Calculated properties

revPBE run on ordered CrI₂.₅Cl₀.₅, free-standing 2D crystal (remark: doubtful) finished: ionization potential = 5.9 eV
DFT-HSE06 run on Cs₂TiCl₄Br₂ (110) surface (Imm2, No. 44), 18.0 Å film finished: ionization potential = 6.9 eV